| formula | symmetry | system | observed | functional | result |
|---|---|---|---|---|---|
| zincblende HgSe | - | (111) in-plane biaxial strain of -3%, no out-of-plane cell relaxation | unstrained HgSe (F-43m): band gap 0.0 eV (zero-gap material) | r2SCAN0 | computed min. direct gap 0.737 eV; mean in-plane stress σ∥ (positive = tensile) -4.286 GPa |
| cubic Cs3SeO4F | #215 | - | - | HLE16 | computed min. direct gap 5.249 eV |
| monoclinic LuInNb2O8 | #8 | - | - | LC-ωPBE | computed min. direct gap 11.04 eV |
| tetragonal Ag2WSe4 | #121 | - | - | HSE06 | computed min. direct gap 2.012 eV; direction-averaged hole mass mh (harmonic mean) 0.661 m_e |
| trigonal YAlN2 | #156 | -1.5% uniaxial strain parallel to [1-100] | - | DD-RSH-CAM | computed min. direct gap 3.896 eV |
| monoclinic InGaSTe2 | #9 | -1.5% isotropic strain within the (001) plane | - | TPSSh | computed min. direct gap 1.961 eV |
| monoclinic Cs4AuCuAs2 | #12 | +1.5% uniaxial strain parallel to [100] | - | HSE06 | computed min. direct gap 1.678 eV |
| trigonal AgC2N3 | - | uniaxial strain ∥ [1-100]: +3%, transverse dimensions constant | - | r2SCAN | computed min. direct gap 3.789 eV |
| tetragonal CaCuTeF | #129 | - | - | GW (G₀W₀@HSE06) | computed min. direct gap 2.868 eV |
| monoclinic Sr2HfPtO6 | #12 | +1.5% isotropic strain within the (001) plane | - | r2SCAN+D3(BJ)-ATM | computed min. direct gap 2.188 eV |
| rhombohedral KLaTl2I6 | #146 | - | - | r2SCAN | computed min. direct gap 3.200 eV |
| rhombohedral Cs4ZnSb2 | #166 | - | - | r2SCAN | computed min. direct gap 1.417 eV |